Calculated properties

Crystal; Case; Method; Remark; net per-cycle Si growth at 400 °C [atoms/nm²]; net per-cycle W growth at 400 °C [atoms/nm²]
thermal ALD cycle WOF4 → purge → SiH2I2 → purge for WSi2 on Si-terminated WSi2(112) of the tetragonal phase; doses: 10 Pa for 2 s then 100 Pa for 10 s, with 5 s purges; a mean-field microkinetic model on RPBE//rev-vdW-DF2 (worse than guessing on published processes); "this model missed its lab check; some by-products' volatility is assumed; saturation is unsure, as dense layers rebuild the surface; no growth of WSi2; that may be false, as this functional puts deposition too far uphill"; 0.0097; 0.00